First-principles data

According to LAK, ZnBr₂ (zinc dibromide) in I4₁/acd has a calculated band gap of 3.87 eV.